DFT results

Q: What does r2SCAN+rVV10 give for C20H14BN (P21)?
A: The formation energy per atom is -0.01 eV atom⁻¹.

Task: estimate the r2SCAN result for Ga$_2$AuIrLa (P4/nmm, No. 129).
Answer: formation energy per atom -0.77 eV atom⁻¹